Crystal  Case  Functional  Remark  Result
wurtzite GaN with Mg on 18.8% of the cation sites and compensating vacancies on 6.25% of the N sites  σ = 0, single SQS configuration, Ga$_{39}$Mg$_9$N$_{45}$  LDA  the same calculation in HSE06 missed its lab check  theoretical bandgap (counting any defect levels) 0.7 eV
perovskite SrHfO$_3$ with 4 Sr replaced by Ca in a supercell of 8 formula units  one quasi-random cell, stress-free, space group Pm  DD-PBE0 on r2SCAN+rVV10 geometries  not checked against measurements  theoretical bandgap 6.5 eV
silicon-doped HfO$_2$ in the monoclinic P21/c structure (12.5% of cation sites, layer-by-layer filling of adjoining cation planes perpendicular to the ferroelectric phase's a axis)  fully relaxed Hf$_{28}$Si$_4$O$_{64}$ supercell  LDA  not checked against measurements  theoretical bandgap (counting any defect levels) 3.7 eV
bilayer of α-In2Se3 (fourfold side up) on α-In2Se3 (fourfold side down) in AbBcA BcAaB stacking  registry given bottom first, anions in caps  optB86b-vdW  not checked against measurements  theoretical bandgap 0.5 eV
wurtzite GaN with In on 33.3% of the cation sites  (0001) film at -1% biaxial strain, one quasi-random Ga32In16N48 cell, lowest unconstrained path found for polarization reversal in 48 formula units  HSE06 on r2SCAN+rVV10 geometries  -  theoretical bandgap (at the transition state) 2.1 eV
Gd-doped tetragonal (P42/nmc) Hf$_{0.5}$Zr$_{0.5}$O$_2$ with Gd on 12.5% of cation sites and compensating vacancies on 3.12% of O sites  film constrained in plane to the (001) net of the polar phase, biaxially strained by +2%, own lowest-energy orientation, alloy modeled by one Hf$_{14}$Zr$_{14}$Gd$_4$O$_{62}$ SQS  r2SCAN+rVV10  not checked against measurements; the tetragonal cell is distorted, and is tetragonal only on average; 4f levels left out  theoretical bandgap (counting any defect levels) 4.4 eV
periodic (111) heterostructure of alternating SrTiO$_3$ and CaHfO$_3$ perovskite layers  2 and 2 cation planes in turn, stress-free, space group R3  HSE06 on r2SCAN+rVV10 geometries  not checked against measurements  theoretical bandgap 4.7 eV
5-layer stack of WSe2 in AbA BcB CaC AcA CaC stacking  registry given bottom first, anions in caps  optB86b-vdW  not checked against measurements  theoretical bandgap 1.1 eV
Hf$_{0.5}$Zr$_{0.5}$O$_2$ (polar orthorhombic Pca2₁) doped with Sb on 6.25% of the cation sublattice and charge-balanced by vacancies on 1.56% of O sites  σ = 0, single SQS configuration, Hf$_{15}$Zr$_{15}$Sb$_2$O$_{63}$  HSE06  not checked against measurements  theoretical bandgap (counting any defect levels) 3.4 eV
antipolar Pbca phase of Hf$_{0.5}$Zr$_{0.5}$O$_2$ with Mg substituted on 3.12% of the cation sites and 1.56% of the O sites vacant for charge compensation  film constrained in plane to the (001) net of the polar phase, biaxially strained by 0%, own lowest-energy orientation, alloy modeled by one Zr$_{16}$Hf$_{15}$MgO$_{63}$ SQS  PBEsol  not checked against measurements  theoretical bandgap (counting any defect levels) 3.8 eV
Cr-doped tetragonal (P42/nmc) HfO$_2$ with Cr on 18.8% of cation sites and compensating vacancies on 4.69% of O sites  σ = 0, single SQS configuration, Hf$_{26}$Cr$_6$O$_{61}$  HSE06  not checked against measurements; the tetragonal cell is distorted, and is tetragonal only on average  theoretical bandgap (counting any defect levels) 3.8 eV
GaN, layered hexagonal, buckling suppressed by constraint, Sc dopant on 8.33% of cation sites  0% biaxial strain relative to the wurtzite phase's (0001) plane, one Ga$_{44}$Sc$_4$N$_{48}$ SQS cell  HSE06 on r2SCAN+rVV10 geometries  this method missed its lab check  theoretical bandgap (counting any defect levels) 3.3 eV
layered hexagonal (held flat) GaN with Zn on 25% of the cation sites and Si on 25% of the cation sites  stress-free, one quasi-random Ga24Zn12Si12N48 cell  HSE06 on r2SCAN+rVV10 geometries  this method missed its lab check  theoretical bandgap (counting any defect levels) 2.4 eV
180° domain wall on (010) in polar orthorhombic (Pca21) HfO$_2$  with the tetragonal pattern reversed and the polar layers in register, which is locally Pbca  r2SCAN+rVV10  not checked against measurements  theoretical bandgap (of a single domain, on the supercell's k-mesh) 5.0 eV; theoretical bandgap (with the walls, on the supercell's k-mesh) 4.9 eV; VBM position relative to the single-domain VBM -0.01 eV; conduction band edge energy referenced to the single-domain conduction band edge -0.10 eV
ZB AlN containing 8.33% lutetium (cation basis)  σ = 0, single SQS configuration, Al$_{44}$Lu$_4$N$_{48}$  HSE06 on r2SCAN+rVV10 geometries  this method missed its lab check  theoretical bandgap (counting any defect levels) 4.3 eV
Hf$_{0.5}$Zr$_{0.5}$O$_2$ (Pca2₁) doped with Ti at 6.25% of the cation sublattice  (001) film with ε$_{xx}$ = ε$_{yy}$ = +2% in the film plane, one Hf$_{15}$Zr$_{15}$Ti$_2$O$_{64}$ SQS supercell, homogeneous reversal, former spacer layers carrying the polarization afterwards and former polar layers acting as spacers  HSE06 on r2SCAN+rVV10 geometries  -  theoretical bandgap (at the transition state) 4.8 eV
ZB GaN containing 16.7% lutetium (cation basis)  σ = 0, single SQS configuration, Ga$_{40}$Lu$_8$N$_{48}$  HSE06 on r2SCAN+rVV10 geometries  this method missed its lab check  theoretical bandgap (counting any defect levels) 3.2 eV
AbA–BcB stacking of bilayer WSSe with its S-W-Se sheets in S-to-S contact  registry given bottom first, anions in caps  optB86b-vdW  not checked against measurements  theoretical bandgap 1.1 eV
rock-salt-structured MgO with Mg-site Ca substitution (8 in 16 f.u.)  single SQS, zero stress, space group P1  HSE06 on r2SCAN+rVV10 geometries  not checked against measurements  theoretical bandgap 5.8 eV
monoclinic Hf$_{0.5}$Zr$_{0.5}$O$_2$ (P21/c)  film constrained in plane to the (101) net of the polar phase, biaxially strained by -3%, own lowest-energy orientation, alloy modeled by one Hf$_{16}$Zr$_{16}$O$_{64}$ SQS  r2SCAN+rVV10  not checked against measurements; the monoclinic phase is strongly distorted  theoretical bandgap 4.7 eV
Y,Ce-codoped m-HfO$_2$ (P21/c), 12.5% Y and 6.25% Ce per cation site, compensating V_O on 3.12% of O sites  σ = 0, single SQS configuration, Hf$_{26}$Y$_4$Ce$_2$O$_{62}$  PBEsol  not checked against measurements  theoretical bandgap (counting any defect levels) 1.9 eV
Al$_{0.75}$Sc$_{0.25}$N, layered hexagonal, buckling suppressed by constraint, Ga dopant on 8.33% of cation sites  +2% biaxial strain relative to the wurtzite phase's (0001) plane, one Al$_{32}$Sc$_{12}$Ga$_4$N$_{48}$ SQS cell  HSE06 on r2SCAN+rVV10 geometries  this method missed its lab check  theoretical bandgap (counting any defect levels) 3.0 eV
wurtzite Al0.67Sc0.33N with Y on 8.33% of the cation sites  (0001) film at +2% biaxial strain, one quasi-random Al28Sc16Y4N48 cell  PBEsol  the same calculation in HSE06 missed its lab check  theoretical bandgap (counting any defect levels) 2.5 eV
w-ZnO:Mg with Mg at 50% of cation sites  (0001) layer, 0% biaxial strain, one quasi-random Zn$_{24}$Mg$_{24}$O$_{48}$ structure, lowest polarization-inversion path found with no constraint on the path, 48 formula units  HSE06 on r2SCAN+rVV10 geometries  -  theoretical bandgap (at the transition state) 3.7 eV
wurtzite AlN with Be on 8.33% of the cation sites and Zr on 8.33% of the cation sites  stress-free, one quasi-random Al40Be4Zr4N48 cell  PBEsol  the same calculation in HSE06 missed its lab check  theoretical bandgap (counting any defect levels) 2.6 eV
wurtzite-type AlN with magnesium substituted on 8.33% and hafnium on 8.33% of the cation sites  σ = 0, single SQS configuration, Al$_{40}$Mg$_4$Hf$_4$N$_{48}$  r2SCAN+rVV10  the same calculation in HSE06 missed its lab check  theoretical bandgap (counting any defect levels) 3.2 eV
bulk monoclinic (P21/c) Hf0.5Zr0.5O2  ordered alloy, clamped to the polar phase's lattice in its (001) plane, twofold axis a along the polar phase's long axis  HSE06 on r2SCAN+rVV10 geometries  not checked against measurements  theoretical bandgap 5.5 eV
Si-doped wurtzite AlN with Si on 6.25% of cation sites and charge-compensating vacancies on 2.08% of cation sites  σ = 0, single SQS configuration, Al$_{44}$Si$_3$N$_{48}$  r²SCAN  the same calculation in HSE06 missed its lab check  theoretical bandgap (counting any defect levels) 3.3 eV
perovskite NaTaO3  (001) film at -2% biaxial strain, space group Pnma  HSE06 on r2SCAN+rVV10 geometries  not checked against measurements  theoretical bandgap 4.3 eV
TiO$_2$ in the rutile structure with Al on 2 of the Ti sites and 1 O site left vacant in 16 formula units  most stable candidate in the search, (101) layer of P1 symmetry locked in plane to the MoO$_2$ lattice  DD-PBE0 on r2SCAN+rVV10 geometries  not checked against measurements; the rutile cell can't hold a distortion that may lower it; for one orientation of the dopants  theoretical bandgap 3.6 eV
P21/c Hf$_{0.5}$Zr$_{0.5}$O$_2$ with 6.25% of the cations replaced by Mg, charge-balanced by O vacancies at 3.12% site concentration  film constrained in plane to the (111) net of the polar phase, biaxially strained by +2%, own lowest-energy orientation, alloy modeled by one Hf$_{15}$Zr$_{15}$Mg$_2$O$_{62}$ SQS  HSE06 on r2SCAN+rVV10 geometries  not checked against measurements  theoretical bandgap (counting any defect levels) 5.3 eV
ZrO$_2$ (polar orthorhombic Pca2₁) doped with Fe on 6.25% of the cation sublattice and charge-balanced by vacancies on 1.56% of O sites  σ = 0, one Zr$_{30}$Fe$_2$O$_{63}$ SQS supercell, coherent polarization reversal with polar/spacer layer exchange  HSE06 on r2SCAN+rVV10 geometries  -  theoretical bandgap (at the transition state) 4.0 eV